DFT results

At the DFT (r2SCAN) level, HfZrTiNi2Pd2As4 [Pm] shows a Hf-5d N(E_F) per eV per Hf atom of 0.17, a Zr-4d N(E_F) per eV per Zr atom of 0.18, a Ti-3d N(E_F) per eV per Ti atom of 0.31, a Ni-3d N(E_F) per eV per Ni atom of 0.12, a Pd-4d N(E_F) per eV per Pd atom of 0.067 and an As-4s N(E_F) per eV per As atom of 0.003.
According to DFT (r2SCAN), LiSr4Ag3 [Pmm2] has a D(E_F) of 0.63 per eV per atom.
According to DFT (r2SCAN), YAgAu2Al2 [P-3m1] has a D(E_F) of 0.40 per eV per atom.
At the DFT (r2SCAN) level, V2CrPd [P4/mmm] shows a magnetic moment per atom of 0.5 μB/atom.
At the r2SCAN with spin–orbit coupling level, NH4InCl4 [I41/a] shows a VB spin splitting of 0.00 meV, a valence-band spin-splitting strength α_v of 0.00 eV Å, a spin-orbit-induced spin splitting in the conduction band of 0.00 meV and a conduction band spin splitting parameter α_c of 0.00 eV Å.
At the DFT (r2SCAN) level, MnP-type PtGe [Pnma] shows a stiffness matrix element C11 of 236 GPa, a stiffness matrix element C12 of 135 GPa, a stiffness matrix element C13 of 121 GPa, a stiffness matrix element C22 of 225 GPa, a stiffness matrix element C23 of 121 GPa and a stiffness matrix element C33 of 229 GPa.
According to r2SCAN+rVV10, RbCuInCl6 [C2] has an effective mass of holes at 17° to the a-axis of 8.2 m₀.
At the DFT (r2SCAN) level, Y6Ge2AsS3 [C2/m] shows a reflectivity at 450 nm of 32 %, a reflectivity at 550 nm of 32 %, a reflectivity at 633 nm of 35 % and a reflectivity at 650 nm of 35 %.